1. α-cristobalite SiO₂(101) surface with 4.9 single silanol groups per nm², band of the rock of CH3 bonded to Si (mixed with the antisymmetric Si-C stretch of CH3 bonded to Si; the 2nd highest in wavenumber of 3 such; 2 modes per cell) at the reacting site before the step O-SiMe3* + Al2Me6 → O-Al2Me5* + SiMe4 (earlier: SiMe3(NMe2) binds at O-H and loses NMe2 as HNMe2), computational cell 1.6 nm² in area: rev-vdW-DF2 (remark: such values missed their lab check in r2SCAN+rVV10) intensity-weighted mean harmonic frequency 749 cm⁻¹
2. diamond-cubic Ge (Fd-3m), Sb on Ge's site next to Si on Ge's site, at the measured lattice, charge +1, C3v symmetry, local vibrational mode: the highest of 2, 2-fold degenerate: PBEsol harmonic vibrational frequency (64-site supercell, single k-point) 382 cm⁻¹